Simulation summary

At the PET-OMat-S (machine-learned potential) level, ScTiInAl (space group No. 139) (on the lattice of ZrScInAl) shows a lowest optical phonon at the zone centre (negative if imaginary) of 92.51 cm⁻¹.
According to HSE06, BaBO₃ (space group No. 1) (at 4.5 GPa) has a volume of 14 Å³ per atom.
According to r2SCAN, NiZnGa (space group No. 38) has a lowest optical phonon at the zone centre (negative if imaginary) of 65.50 cm⁻¹.
According to HSE06, HgZnSeTe (space group R3m) (remark: doubtful: the gap is so narrow that the bands may be inverted) has a hole mass (harmonic mean over directions) of 0.097 m_e.
According to MS1, AgCu2Al4 (space group I4/mmm) (on the lattice of RhCu2Al4) has a calculated band gap of 0.0 eV.
According to r2SCAN+rVV10, MgZnSeS (space group No. 1) has a formation energy of -1.2 eV per atom.
According to HISS, Cu₂Al₂Te₂SeS (space group No. 1) has a hole mass (harmonic mean over directions) of 0.405 m_e, a highest zone-centre vibration of the computed cell of 411.2 cm⁻¹ and an energy of mixing from Cu2Al2SeS3 and Cu2Al2Te3Se in the C2 structure of 21.03 meV/atom.
At the HSE06 level, YInGa₂N₄ (space group No. 82) shows a calculated band gap of 2.4 eV.
At the HSE06 level, RhAuAg₄ (space group No. 47) (remark: without LO-TO splitting) shows a highest zone-center phonon frequency of 171 cm⁻¹.
At the PET-OMAD-S (machine-learned potential) level, K₂CdBr₂Cl₂ (space group No. 12) (remark: without LO-TO splitting) shows a highest zone-center phonon frequency of 229 cm⁻¹.
According to LAK, Hf₃NbC₄ (space group No. 221) has a density of states within about 0.2 eV of the Fermi level of 0.173 states/eV per atom.
According to rev-vdW-DF2, CsCdTlCl₆ (space group No. 149) (+0.75% biaxial strain in the (0001) plane) has a calculated band gap of 2.1 eV.
At the SevenNet-0 (machine-learned potential) level, Zr₂TiCu (space group No. 123) (remark: doubtful: it relaxed to a cell whose proportions differ from the given one's by over 8%) shows a bulk modulus of 114 GPa.
According to PBEsol, Rh₃Ag₂Sb (space group No. 164) has a volume of 15 Å³ per atom.
According to TPSS, Heusler MnPd₂In has a density of states within about 0.2 eV of the Fermi level of 0.468 states/eV per atom, a mean Fermi velocity of 7.233 10⁵ m/s, a spin polarisation near the Fermi level of -21.75 % and a largest spin moment on one atom of 3.921 μB. Experiment gives it an ordered moment of 4.3 μB (cubic, for Mn, 4.2 K).
According to HSE06, ZrCdIn2 (space group P4/mmm) has a volume of 22 Å³ per atom.
At the r2SCAN level, MgCd2SSe2 (space group P3m1) shows a lowest optical phonon at the zone centre (negative if imaginary) of 58.89 cm⁻¹.
At the PBEsol level, Na₂HfWO₆ (space group No. 148) (remark: doubtful) shows a hole mass (harmonic mean over directions) of 4.115 m_e.
According to revTPSS, PdNi₂Ga (space group No. 123) (-1.6% biaxial strain in the (110) plane) has a calculated band gap of 0.0 eV.
At the PBEsol level, CaFe₂Si₂ (space group No. 139) shows a calculated band gap of 0.0 eV.
According to r2SCAN0, LaAuCdSb2 (space group P3m1) has a calculated band gap of 1.2 eV.
According to PBEsol, Zn₄S₂SeTe (space group No. 156) has a formation energy of -0.6 eV per atom.
At the r2SCAN+rVV10 level, zirconium(IV) selenide (space group No. 166) shows a density of 5.233 g/cm³, a mean distance to the nearest neighbour of 2.692 Å, a lattice constant a of 3.791 Å, a lattice constant c of 19.05 Å and a mean distance from the Zr site to its 6 nearest neighbours of 2.692 Å. As measured, ZrSe2 (hexagonal, P-3m1) has a density of 5.48 g/cm³.
According to PBEsol, silver zinc iodide (space group No. 111) has a mean electron effective mass of 0.22 electron masses.
According to PBEsol, RuAu (space group No. 70) has a density of states within about 0.4 eV of the Fermi level of 1.077 states/eV per atom and a highest zone-centre vibration of the computed cell of 217.0 cm⁻¹.
According to PBEsol, Pt₅CdP (space group No. 123) has a resistivity from phonons at 300 K (in the basal plane) of 14.68 μΩ cm, a resistivity from phonons at 300 K (along c) of 16.68 μΩ cm, an electron-phonon coupling constant λ of 0.248 and an electrons' mean free path at 300 K of 12.20 nm.
According to LDA, PdGa₂ (space group No. 225) has a formation energy of -0.5 eV per atom.
At the mTASK level, TlPbI3 (space group R-3) shows a hole mass (harmonic mean over directions) of 0.534 m_e.
At the SevenNet-l3i5 (machine-learned potential) level, Ba₆Bi₃IBr₂ (space group No. 12) (on the lattice of Sr6Bi3IBr2) (remark: without LO-TO splitting) shows a highest zone-center phonon frequency of 120 cm⁻¹.
At the PET-OMat-S (machine-learned potential) level, CaMgIn (space group P4/nmm) (at 3 GPa) (remark: without LO-TO splitting) shows a highest zone-center phonon frequency of 251 cm⁻¹.
At the vdW-DF-cx level, ordered K₂Te₀.₅Se₀.₅ (space group No. 123) (on the lattice of Rb4TeSe) shows a lowest optical phonon at the zone centre (negative if imaginary) of 54.21 cm⁻¹.
At the PBE0-1/3 level, KCaSb (space group No. 194) (on the lattice of KSrSb) shows a calculated band gap of 1.8 eV.